1. MnVSe4 (P2/m, monoclinic): vdW-DF-cx (remark: doubtful: it includes the strain energy of another functional's geometry) mixing enthalpy with respect to P-3m1 MnSe2 and P-3m1 VSe2 19.62 meV atom⁻¹
2. InAuI2 (C2/m, monoclinic): TPSS V/N 41.1 Å^3/atom
3. AuInSn (P63mc): AM05 V/N 23.7 Å^3/atom
4. TiSHBr (R3m, rhombohedral): PBEsol+DMFT max. long-lived d moment (PM state) 0.043 μB, maximum equal-time d-shell moment 1.506 μB
5. Mg2NiAg (P4/mmm): BEEF-vdW V/N 16.7 Å^3/atom
6. GeGaSbSe (P3m1, trigonal): SevenNet-l3i5+D3(BJ) (machine-learned potential) VRH shear modulus G 12.18 GPa, Young's modulus (Voigt–Reuss–Hill average) 31.61 GPa, single-crystal elastic constant C11 62.66 GPa, single-crystal elastic constant C12 30.63 GPa, single-crystal elastic constant C13 17.87 GPa, single-crystal elastic constant C33 21.40 GPa
7. YNbAl4 (F-43m): r2SCAN-L ΔHf -0.44 eV per atom
8. Co2ZnSi2 (P4/mbm): MACE-MPA-0 (machine-learned potential) wavenumber of the lowest-lying optical phonon at the Brillouin zone centre (negative if imaginary) 18.42 1/cm